Calculations on the Zn(Ni) defect (site 3 of 4) in Ni₄Cu₃Al₇ intermetallic (Amm2) (12.5% Zn doping) with PBEsol yield an average DOS within approximately ±0.4 eV of the Fermi level of 0.288 states/eV per atom.
With PBEsol, we obtain for Br substituting for S (next to 1 Ag and 3 Ni) in Ni6AgS8 (R-3) (1 in 16) an average DOS within approximately ±0.4 eV of the Fermi level of 0.597 states/eV per atom.
Calculations on MnCo3Ga2 (P-3m1) with r2SCAN yield an average DOS within approximately ±0.4 eV of the Fermi level of 0.644 states/eV per atom, a spin polarization around the Fermi energy of 13.85 % and a maximum atom-resolved spin moment of 3.235 μB.
With HISS, we obtain for the Va(Zr)[0] defect (site 1 of 3) in zirconium tantalum aluminum carbide (Zr₃Ta₃Al₂C₄) (P3m1) (supercell size: 36 atoms) an average DOS within approximately ±0.4 eV of the Fermi level of 0.260 states/eV per atom.
Calculations on Zr substituting for Hf (8-fold site) in Hf5In3 (P63/mcm) (1 in 20) with HSE06 yield an average DOS within approximately ±0.4 eV of the Fermi level of 0.618 states/eV per atom.
With PBEsol, we obtain for titanium molybdenum germanide (TiMoGe₄) (F222) an average DOS within approximately ±0.4 eV of the Fermi level of 0.487 states/eV per atom.
Calculations on the Pt(Fe) defect in scandium iron phosphide (ScFe₄P₂) (P4₂/mnm) (substituted fraction x = 1/16) with PBEsol yield an average DOS within approximately ±0.4 eV of the Fermi level of 0.928 states/eV per atom, a spin polarization around the Fermi energy of -5.48 %, a total spin magnetic moment of the cell of 11.69 μB and a maximum atom-resolved spin moment of 1.394 μB.
Calculations on a neutral Cu-on-Zr antisite in ZrNi4Cu (F-43m) (24-atom cell) with TM yield an average DOS within approximately ±0.4 eV of the Fermi level of 0.924 states/eV per atom.
With HISS, we obtain for the Pd(Sn)[0] defect (6-fold site) in PdAu₃In₃Sn₃ intermetallic (P3m1) (supercell size: 30 atoms) (remark: doubtful) an average DOS within approximately ±0.4 eV of the Fermi level of 0.310 states/eV per atom.
With r2SCAN, we obtain for TiPt2Cu (I4/mmm) an average DOS within approximately ±0.4 eV of the Fermi level of 0.397 states/eV per atom.
With PBEsol, we obtain for the Pd(Te)[0] defect (site 3 of 3) in platinum palladium telluride (Pt₃PdTe₈) (C2/m) (supercell size: 36 atoms) (remark: doubtful: the cell, or its vacuum, may be too small for this result) an average DOS within approximately ±0.4 eV of the Fermi level of 0.386 states/eV per atom.
With PBEsol, we obtain for the Mn(Mo) defect in MoAl₅ intermetallic (C2/c) (substituted fraction x = 1/6) an average DOS within approximately ±0.4 eV of the Fermi level of 0.308 states/eV per atom, a spin polarization around the Fermi energy of 2.00 %, a total spin magnetic moment of the cell of 0.544 μB and a maximum atom-resolved spin moment of 0.662 μB.